LDA predicts that monoclinic SrMoO4 in P21/m, No. 11 (remark: doubtful: it includes the strain energy of another functional's geometry) has an E_f of -2.81 eV/atom. Experimentally, SrMoO4 (I41/a) has a formation enthalpy of -1561.1 kJ/mol (298 K).
PBEsol gives tetragonal Zn2PBr in P-4m2, No. 115 an E_f of -0.46 eV/atom.
r2SCAN+D3(BJ)-ATM predicts that rhombohedral TiVMo2O6 in R3, No. 146 (remark: doubtful) has an E_f of -2.34 eV/atom.
PBEsol predicts that trigonal Ag2InGaO4 in P-3m1, No. 164 has an E_f of -1.16 eV/atom.
r2SCAN+rVV10 gives Zr4Te3Se5 in Cm (remark: doubtful: it includes the strain energy of another functional's geometry) an E_f of -1.37 eV/atom.
HSE06 gives orthorhombic TaIr in Pnma, No. 62 (remark: doubtful: it includes the strain energy of another functional's geometry) an E_f of -0.74 eV/atom.
HSE06 predicts that triclinic Mn2As3P5 in P1, No. 1 has an E_f of 0.02 eV/atom.
SCAN+rVV10 predicts that tetragonal SrScNiAs2 in I-4m2, No. 119 has an E_f of -1.00 eV/atom.